Computed values

hydroxylated α-cristobalite SiO2(101) (single silanols, 4.9 OH/nm²), band of the Hf-O stretch of O bonded to Ge and Hf (mixed with the Ge-O stretch of O bonded to Ge and Hf; one mode per cell) at the reacting site after the step Ge-O-H* + HfCl4 → Ge-O-HfCl3* + HCl (earlier: GeCl4 binds at O-H and loses Cl as HCl, then H2O replaces the grafted group's Cl with OH, releasing HCl (three times)), 1.6 nm² cell / r²SCAN+rVV10 (remark: the product may have lower forms) / mean length of the stretching bonds 1.920 Å / Cartesian force constant between the bond's two atoms (along the bond) 21.9 eV/Å² / share of the named motion in the band 49 %